Computed values

## Sr2Zn3O5 (Immm), (001) surface
r2SCAN results
γ_surf: 1.04 J m-2

## TbCu2In (Fm-3m), (100) surface
r²SCAN+rVV10 results
γ_surf: 1.59 J m-2

## AgGaTe2 (I-42d), (110) surface
r2SCAN results
γ_surf: 0.28 J m-2

## osmium digermanide (OsGe2) (C2/m), (10-1) surface plane
r2SCAN results
γ_surf: 1.24 J m-2

## MgGa2GeN4 (I-42m), (102) surface
r²SCAN+rVV10 results
γ_surf: 2.23 J m-2

## Mn6Si2B (P-62m), (11-21) surface plane
r2SCAN results
γ_surf: 1.91 J m-2

## GeSb3Se6 (R3), (01-15) surface plane
r²SCAN+rVV10 results
γ_surf: 0.29 J m-2

## monoclinic K1.5Na0.5CrO4, (11-2) surface plane, treated as non-magnetic
r2SCAN results
γ_surf: 0.38 J m-2

## AgGa2AsSe2 (I-4m2), (001) surface
r2SCAN results
remark: may be polar
γ_surf: 0.99 J m-2

## RbHoBr4 (C2/c), (130) surface plane
r²SCAN+rVV10 results
remark: perhaps lowered by a distortion
γ_surf: 0.13 J m-2

## ordered W0.75Mo0.25Se2 (P-6m2), (0001) surface plane
r²SCAN+rVV10 results
γ_surf: 0.20 J m-2

## LiRhGeO4 (Imma), (001) surface plane
r2SCAN results
γ_surf: 1.53 J m-2